Calculated properties

We ran r²SCAN on InSb (F-43m) at a substitutional Te doping level of 4.5×10²⁰ cm⁻³ (Sb-site dopant fraction x = 3.12%) (periodically arranged neutral impurities, cell dimensions from r2SCAN+rVV10 for the undoped crystal, no spin-orbit interaction) (remark: not checked against measurements) and found that its Fermi level above the conduction band edge (undoped host with as many electrons in rigid bands) is 0.942 eV and its density of states at the Fermi level (undoped host with as many electrons in rigid bands) is 2.6e+21 per eV per cm³.

We ran harmonic transition-state theory on rev-vdW-DF2 on the reaction HCOOH* → HCOO* + H* on Mo(321) precovered with 9.0 CO per nm² (1.11 nm² cell) (remark: this method missed its lab check on clean surfaces' barriers; the layer has a lower arrangement that the search missed; the search may have missed a lower arrangement of the layer; any barrier to entering the layer is left out) and found that its log10 of the reaction probability per collision from the gas (300 °C, if the layer doesn't block it) is 0.0.

We ran r2SCAN molecular dynamics on one impact of a neutral 15 eV Ar atom on rearranged form of bare β-Si3N4(0001) (incident along the normal, aimed at a point 0.1 Å from the highest atom, which is N, on a line that passes 0.10 Å from N at the top and 1.47 Å from Si 0.6 Å below the top, slab at 0 K, depths below the host's highest atom, negative above it) (remark: one trajectory, not a mean) and found that its kinetic energy of the projectile (at 1.3 fs) is 15.00 eV, its kinetic energy of the projectile (at 8.9 fs) is 14.79 eV, its kinetic energy of the projectile (at 16.8 fs) is 13.03 eV, its kinetic energy of the projectile (at 25.9 fs) is 6.12 eV, its kinetic energy of the projectile (at 50.4 fs) is 0.33 eV and its kinetic energy of the projectile (at 92.4 fs) is 1.22 eV.

When Ni_i in amorphous LaAlO3 (-1 charge state, Fermi level at the middle of the gap, averaged over supercells using the most stable site in each) is calculated with DD-PBE0 on r2SCAN geometries (remark: not checked against measurements; a learned potential made the glass; charge or spin leaves the guest in some cells), the solution energy (against a free Ni atom) is 0.29 eV.

When the fourth transition state in the aqueous cleavage of the Ge-O bond of GeF3-OSi(OH)3 (a cluster model of a silicate of Ge) by H3PO4 (3 further explicit waters, etchant at 1 mol/L, associative path; at this point: H transfer) is calculated with B3LYP-D4/C-PCM, the Ge-O distance (bond to the leaving group) is 1.967 Å and the magnitude of the imaginary frequency is 442 cm-1.

When Tl-substituted Si3Ge (P-4m2, 6.25% of Ge atoms replaced, dopant density 7.5×10²⁰ cm⁻³) (ordered-alloy model without spin-orbit coupling, periodic arrangement of neutral dopant atoms, undoped bulk r2SCAN cell dimensions) is calculated with LAK on r2SCAN geometries (remark: not checked against measurements), the number of free holes per dopant is 1.

When an O atom (neighbours Zn at 2.11 Å (which has 5 O), In at 2.11 Å (5 O), Zn at 2.12 Å (5 O), In at 2.21 Å (6 O)) in a-In–Ga–Zn–O with cation ratio In:Ga:Zn = 5:1:3 (sample 5, generated by quenching, no defect introduced, smeared by 1 eV, energy axis anchored to the peak position measured for ZnO) is calculated with r2SCAN with a full core hole (remark: such values missed their lab check; a learned potential made the glass), the onset of the O K-edge absorption (where the cross-section reaches 0.25 Mb) is 531.23 eV, the centroid of the O K-edge absorption (over 528 to 548 eV) is 538.25 eV, the peak energy of the O K-edge absorption (1st of 3 peaks) is 534.2 eV, the peak energy of the O K-edge absorption (2nd of 3 peaks) is 537.8 eV and the peak energy of the O K-edge absorption (3rd of 3 peaks) is 546.8 eV.

When one impact of a neutral 25 eV Ar atom on α-cristobalite SiO2(101) bearing 4.9 single silanol groups per nm² (θ = 0° from the surface normal, impact parameter b = 0.60 Å (H, height 0.1 Å) and 1.31 Å (O, depth 0.3 Å), T_slab = 0 K, depth = 0 at the topmost host atom, negative above) is calculated with r2SCAN molecular dynamics (remark: the total energy wasn't well conserved; one trajectory, not a mean), the gain in potential energy (at 33.9 fs) is 4.57 eV, the gain in potential energy (at 42.4 fs) is 7.46 eV, the gain in potential energy (at 63.4 fs) is 12.69 eV, the gain in potential energy (at 94.3 fs) is 13.26 eV, the gain in potential energy (at 137.4 fs) is 12.88 eV and the gain in potential energy (at 218 fs) is 9.99 eV.

When an O atom (in CH3O; bonded to C, and to 2 Zr of the surface) of reacted MeOH (split into CH3O (on Zr) and H (on O)) on ZrO2(001) (monoclinic, clean surface) (adsorbed at an areal density of 0.93/nm²) is calculated with HSE06 ΔSCF on r2SCAN+rVV10 geometries (remark: its lab check passed, but had no case like this; the surface is metastable, as it has a lower form; other products may be lower), the core-level O 1s binding energy (from the vacuum level of the adsorbate-free surface, calibrated to one measured line) is 536.95 eV and the core-level O 1s binding-energy shift (relative to the substrate's own line) is 1.26 eV.

We ran RPBE at r2SCAN's lattice on an interstitial oxygen atom complexed with an interstitial oxygen atom in zinc-blende Si0.5Ge0.5 (an ordered alloy, charge 0, Cs symmetry, local vibrational mode: the 3rd highest of 7, shared by the defect's O and O) and found that its harmonic wavenumber (64-site cell, one k-point) is 573 cm-1.

We ran r2SCAN on HSE06 geometries on a bromine dopant on an oxygen site in c-In2O3 (charge +2, spin 1/2, about C1 symmetry, nucleus: In with 5 O at 2.06 to 2.22 Å and 1 Br at 2.97 Å, 5.12 Å from the atom with the most spin) and found that its quadrupole coupling eQVzz/h of ¹¹⁵In is 146 MHz and its net spin on the atom (in its Voronoi cell) is 0.005 electrons.

We ran binary-encounter-Bethe (BEB) theory on G0W0 levels//ωB97X-D3(BJ) on gaseous Co(SiCl3)(CO)2 (name: dicarbonyl(trichlorosilyl)cobalt) (remark: not checked against measurements; a ground state's spin is unsure) and found that its electron-impact ionization rate coefficient (Maxwellian electrons, kT = 2 eV) is 6e-16 m³/s, its electron-impact ionization rate coefficient (Maxwellian electrons, kT = 3 eV) is 4.6e-15 m³/s, its electron-impact ionization rate coefficient (Maxwellian electrons, kT = 5 eV) is 2.9e-14 m³/s and its electron-impact ionization rate coefficient (Maxwellian electrons, kT = 10 eV) is 1.5e-13 m³/s.

When an O atom (bonded to 2 In at 2.13 to 2.15 Å and 2 Hf at 2.18 to 2.25 Å; 2.3 Å from the defect's centre; 0.3 Å into the amorphous In2O3 from the interface) at an O vacancy (charge +2; 1.3 Å into the amorphous In2O3 from the interface) in a stack of amorphous HfO2 on amorphous In2O3 is calculated with HSE06 (remark: one small model of the interface; includes a wider rearrangement of the stack), the intrinsic-atomic-orbital (IAO) charge of O (ground state) is -0.80 e.

We ran harmonic transition-state theory on r2SCAN+rVV10//rev-vdW-DF2 on the reaction Rh(C2H4)2(acac)* → Rh(CH3C(O)CHC(CH2)O)(C2H4)2* + H* on Rh(111) precovered with 6.4 CH3 per nm² (1.57 nm² cell, acac: acetylacetonate) (remark: the same calculation in rev-vdW-DF2 missed its lab check on clean surfaces' barriers; the barrier may be too high, as the path starts above the reactants' lowest state; any barrier to entering the layer is left out; the slab's lower magnetic state isn't used; may be too fast, as any rise to the separated fragments isn't counted) and found that its log10 of the reaction probability per collision from the gas (300 °C, if the layer doesn't block it) is -3.7.

When a nitrogen monovacancy complexed with a magnesium dopant on a boron site in c-BN (charge state -2) is calculated with r²SCAN (remark: such values missed their lab check, which had only other elements; the ground state's spin is unsure), the initial-state B 1s binding-energy shift from the perfect crystal (one atom 1.5 Å from the defect's centre) is -1.92 eV, the initial-state B 1s binding-energy shift from the perfect crystal (mean over 2 atoms 1.9 Å from the defect's centre) is -2.02 eV, the initial-state B 1s binding-energy shift from the perfect crystal (mean over 2 atoms 2.7 Å from the defect's centre, the lower in value of 2 sorts there) is -1.79 eV and the initial-state B 1s binding-energy shift from the perfect crystal (mean over 2 atoms 2.7 Å from the defect's centre, the higher in value of 2 sorts there) is -1.25 eV.

When manganese on Si sites in the tetragonal MoSi2(110) / Ta-terminated WC-type TaN(0001) coincidence interface (one solute atom per 0.71 nm², with TaN strained 2.8% and 2.5% to fit a 4:9 surface-cell match at 0.1° rotation) is calculated with RPBE (remark: the same calculation in r2SCAN missed its lab check; an idealized interface, with no sites tried inside the TaN; the conductor would break within itself first), the Rice-Wang change in the work of separation per solute atom (negative if embrittling) (solute on the TaN fracture surface) is 0.79 eV.

When the recoil ejection of ZnF from the surface of a-InGaZnO4, initially bare, with O swapped for 2 F at 7.7 nm⁻² (kick along the outward normal to the group ZnF as a whole with ligands that it shared with its neighbours, which has 1 Zn-O, 3 Zn-F and 1 F-Ga bonds to the surface and whose Zn lies 1.01 Å below the highest atom, 1.16 nm² cell at 0 K) is calculated with HSE06 on r2SCAN geometries (remark: not checked against measurements; a learned potential made the glass), the frozen-atom removal energy (to take neutral ZnF far away with every atom frozen) is 8.65 eV.

We ran DD-PBE0 on HSE06 geometries on an yttrium dopant on a zirconium site complexed with a carbon dopant on an oxygen site in ordered Hf0.5Zr0.5O2 (Pc) (polar orthorhombic phase, Hf and Zr in alternate (001) planes, charge +2, spin 1/2, on the O site with 2 Hf and 2 Zr at a mean 2.19 Å, about C1 symmetry, nucleus: Y with 7 O at 2.11 to 2.82 Å, part of the defect, 3.3 Å from the atom with the most spin) (remark: the isotropic part lacks core polarization) and found that its isotropic ⁸⁹Y hyperfine coupling a is 0.41 MHz and its axial ⁸⁹Y hyperfine coupling b (A∥ = a + 2b) is -0.06 MHz.

When C substituting for Si at the metastable form of the coincidence interface of Si-terminated NiSi2(111) with N-terminated TiN(111) (substituting on the most compressed Si site, one solute atom per 0.88 nm², matched at 7:12 surface cells, rotated by 10.9°, TiN strained by -2.8% and -2.8%) is calculated with r²SCAN (remark: not checked against measurements; an idealized interface, with no sites tried inside the TiN; the clean interface may be only metastable), the segregation energy from its most stable form, off the lattice sites beside an empty Si site, in bulk NiSi2 (negative if bound) is -0.33 eV.

When a surface Zn atom (bonded to 3 O, and to O of the adsorbate; 1.2 Å below the adsorbate-free surface's top heavy atom) beside reacted H2O2 (split into HO2 (on Zn) and H (on O)) on (0001)-oriented wurtzite-phase ZnO, surface-hydroxylated to 5.6 bridging OH groups/nm² (adsorbed at an areal density of 0.92/nm²) is calculated with r2SCAN+rVV10 (remark: the slab has an unscreened polarization field; other products may be lower), the shortest bond length Zn-O is 1.98 Å, the longest bond length Zn-O is 2.01 Å and the bond length Zn-O (to the adsorbate) is 1.99 Å.

When a bromine dopant on an oxygen site in monoclinic Ga2O3 (charge +2, spin 1/2, on the O site with 3 Ga at a mean 1.91 Å, about C1 symmetry, nucleus: O with 3 Ga at 1.93 to 2.16 Å, with the most spin) is calculated with HSE06 (remark: this charge is never the stable one), the isotropic ¹⁷O hyperfine coupling a is -73.3 MHz, the axial ¹⁷O hyperfine coupling b (A∥ = a + 2b) is -102 MHz, the quadrupole coupling eQVzz/h of ¹⁷O is -9.35 MHz, the field-gradient asymmetry η is 0.48, the net spin on the atom (in its Voronoi cell) is 0.645 electrons and the net s spin on the atom (in its PAW sphere) is 0.014 electrons.

When the reaction TaH3Cp2(g) + 6 SiH2I2(g) → TaSi2(s) + cyclo[CH(SiH3)CHCHCHCH](g) + 3 SiI4(g) + 5/3 CH3CCH(g) + 31/6 H2(g) is calculated with r2SCAN+rVV10//rev-vdW-DF2 (remark: this method missed its lab check, putting depositions too far uphill), the electronic reaction energy is 1.83 eV, the reaction free energy with each gas at 1 bar (200 °C) is -0.35 eV, the reaction free energy with each gas at 1 bar (300 °C) is -0.78 eV and the reaction free energy with each gas at 1 bar (400 °C) is -1.21 eV.

We ran HSE06-D3(BJ)//r2SCAN+rVV10 on the reaction Zr* + F* + Zn(C2H5)2(g) → Zr(C2H5)* + ZnF(C2H5)(g) at a top Zr atom (originally bonded to 6 F) on amorphous form of ZrF4 (simulation cell with a 1.39 nm² cross-section parallel to the surface) (remark: not checked against measurements; one site of one small amorphous model) and found that its reaction energy of the ligand's uptake is 0.89 eV.

When the second transition state in the aqueous cleavage of the Si-C bond of SiF3-C≡CH (a cluster model of a low-k film, as made or after a plasma) by OH⁻ (3 further explicit waters, etchant at 1 mol/L, associative path; at this point: Si-C breaks) is calculated with B3LYP-D4/C-PCM, the Si-C distance (bond to the leaving group) is 2.940 Å and the magnitude of the imaginary frequency is 142 cm-1.

When the reaction W(CO)6 → W(CO)5* + CO (neutral ligand's displacement) on hydroxylated m-HfO2(-111), OH_t = 2.3 nm⁻² and OH_br = 2.3 nm⁻² (t = terminal, br = bridging) (cell cross-section 1.31 nm² parallel to the surface) is calculated with HSE06-D3(BJ)//r2SCAN+rVV10 (remark: not checked against measurements; a more strongly bound state lies off this path; the barrier may be largely the molecule's release from another site), the activation barrier (from the adsorbed state) is 1.39 eV and the overall barrier (largest rise from any state to a later one, desorption included) is 1.39 eV.

When random substitution of tungsten by tantalum in W (Im-3m) (mean over directions with stationary atoms, 12.0 defects for every 100 sites of the host lattice) is calculated with PBEsol + Kubo-Greenwood (remark: the extrapolation to zero broadening is over 20% unsure; spin-orbit coupling, which is left out, would probably raise it), the residual resistivity is 4.1 μΩ cm and the residual resistivity per defect concentration is 0.34 μΩ cm per % of sites.

We ran HSE06 on r2SCAN+rVV10 geometries on 2H-MoSe2 (P63/mmc) substitutionally doped with ruthenium to 6.7×10²⁰ cm⁻³ (4.17% of the molybdenum sites) (bulk, neutral dopants in a periodic supercell, pristine r2SCAN+rVV10 lattice constants, C2v site symmetry, SOC neglected) (remark: not checked against measurements; another form is close in energy, and other methods may prefer it; the valence band edge is ill-defined) and found that its computed mean energy of the impurity band in the gap (above the valence band edge) is 0.27 eV, its computed bottom of the impurity band in the gap (above the valence band edge) is 0.19 eV, its computed top of the impurity band in the gap (above the valence band edge) is 0.33 eV, its filling of the impurity band in the gap is 100 %, its share on Ru of the impurity band in the gap is 14 % and its share on Ru's neighbors of the impurity band in the gap is 12 %.

When an In atom (bonded to 5 O; 3.95 Å from the defect) at an O vacancy (charge +2; the missing O was bonded to 3 In and 1 Zn; nearest metals In at 2.0 Å, Zn at 2.2 Å, In at 2.2 Å, In at 2.9 Å and Zn at 3.1 Å) in a-In–Ga–Zn–O with cation ratio In:Ga:Zn = 10:1:1 is calculated with r²SCAN (remark: such values missed their lab check, which had only other elements; a learned potential made the glass; includes a lasting rearrangement of the glass), the quadrupole coupling C_Q of ¹¹⁵In is -336 MHz and the field-gradient asymmetry η is 0.56.

When an individual Ti atom on the (0001) surface of Re is calculated with r2SCAN+rVV10 (remark: this method missed its lab check on metal adatoms), the adsorption energy from the free atom (negative if bound) is -5.224 eV.

When K substituted at the Ta position in non-crystalline Ta50Si20N30 (averaged over sites) is calculated with PBEsol on r2SCAN geometries (remark: not checked against measurements; a learned potential made the glass; some hops end in hardly any well; only 1 site gave a value; sites were chosen for an easy hop of the host's atom), the barrier to hop into a neighbouring Ta vacancy is 0.94 eV and the activation energy of the vacancy hop relative to Ta's own (barrier difference less binding) is -1.88 eV.

We ran HSE06 on r2SCAN+rVV10 geometries on wurtzite AlN with Be on 12.5% of the cation sites and Zr on 12.5% of the cation sites (stress-free, one quasi-random Al36Be6Zr6N48 cell, uniform polarization reversal through the layered hexagonal structure) and found that its computed band gap (at the transition state) is 2.2 eV.

When the reaction SiH4* → SiH3* + H* on Si-terminated Mo3Si(110) precovered with 7.4 Br per nm² (1.35 nm² cell) is calculated with optB88-vdW//rev-vdW-DF2 (remark: the same calculation in rev-vdW-DF2 missed its lab check on clean surfaces' barriers; the layer rearranges into a higher form than its reference, and a lower one may exist; an adsorbed state may be short-lived), the reverse activation barrier from the separately adsorbed products is 0.30 eV.